r2SCAN+D3(BJ) predicts that chlorine on the sulfur site (Cl_S) (site 1 of 5) in PtSn3S5Se3 (Pm, no. 6) (1 in 10) has a lattice constant a of 6.402 Å, a lattice constant b of 3.726 Å, a lattice constant c of 11.84 Å, a mean distance from the doped site to its 3 nearest neighbours of 2.753 Å and a change in volume per atom of 0.907 %.

LDA gives a neutral boron self-interstitial (B_i) in AlGaBN3 (Cmc21, no. 36) (24-atom cell, from the pure elements) (remark: doubtful: it includes the strain energy of another functional's geometry) a formation energy of 4.42 eV.